| Compound | Space group | System | Method | Remark | Result |
|---|---|---|---|---|---|
| rhodium germanide | #186 | - | DFT-PBEsol | - | DOS within ~0.2 eV of EF 0.488 states/eV per atom; ⟨vF⟩ 6.482 10⁵ m/s; structural energy difference relative to the Pnma form 661.2 meV per atom |
| hexagonal Ni2In | - | - | OFR2 | - | DOS within ~0.2 eV of EF 0.678 states/eV per atom |
| In2WBr6 | Fm-3m | - | DFT-PBEsol | - | DOS within ~0.2 eV of EF 0.954 states/eV per atom |
| CoTiAl6 | P-6m2 | on the lattice of CoCuAl6 | DFT-r2SCAN | - | DOS within ~0.2 eV of EF 0.362 states/eV per atom |
| L12 TiPt3 | Pm-3m | -0.5% uniaxial strain along [001] | DFT-r2SCAN | doubtful | DOS within ~0.2 eV of EF 0.385 states/eV per atom |
| Co5Ge2Si3 | #10 | - | WC | - | DOS within ~0.2 eV of EF 0.626 states/eV per atom; degree of spin polarisation around EF -10.03 %; largest single-site spin moment (m_max) 0.432 μ_B |
| CsPo | #225 | - | TASK | - | DOS within ~0.2 eV of EF 4.187 states/eV per atom; ⟨vF⟩ 1.132 10⁵ m/s |
| niobium monosulfide | #187 | under uniaxial strain of +1.5% in the [1-100] direction, other dimensions fixed | SCAN+rVV10 | - | DOS within ~0.2 eV of EF 0.604 states/eV per atom; ⟨vF⟩ 5.833 10⁵ m/s; total energy per atom referenced to zero strain 3.051 meV per atom; uniaxial stress (tension positive) 4.457 GPa |
| GeSi8C | #160 | lattice fixed to that of SnSi8C | DFT (LDA) | doubtful | DOS within ~0.2 eV of EF 0.059 states/eV per atom |
| Mo2GaC | #187 | shear strain of +2.25% between the [1-100] and [11-20] directions | AM05 | doubtful: the average over energy may be far from the value at the Fermi level itself, and can even change the other way | DOS within ~0.2 eV of EF 0.569 states/eV per atom |
| NiVF6 | #148 | - | DFT-PBEsol | not the ground state | DOS within ~0.2 eV of EF 0.951 states/eV per atom; degree of spin polarisation around EF 75.80 %; largest single-site spin moment (m_max) 1.644 μ_B |
| NbMo2S3Se3 | #156 | +1% [1-100] uniaxial strain | r2SCAN+D3(BJ) | - | DOS within ~0.2 eV of EF 0.305 states/eV per atom; total energy per atom referenced to zero strain 1.020 meV per atom; uniaxial stress (tension positive) 1.726 GPa |
| CuNi2In | I-4m2 | on the lattice of PtNi2In | DFT (LDA) | - | DOS within ~0.2 eV of EF 0.649 states/eV per atom; ⟨vF⟩ 4.534 10⁵ m/s; largest single-site spin moment (m_max) 0.000 μ_B |
| Ti3Rh2Cu | P-3m1 | - | DFT-r2SCAN | - | DOS within ~0.2 eV of EF 0.966 states/eV per atom |
| Ga3AlNAs3 | #156 | - | DFT-HSE06 | - | DOS within ~0.2 eV of EF 0.037 states/eV per atom |
| MgGa2Te4 | I422 | at 4 GPa | DFT (LDA) | - | DOS within ~0.2 eV of EF 0.104 states/eV per atom |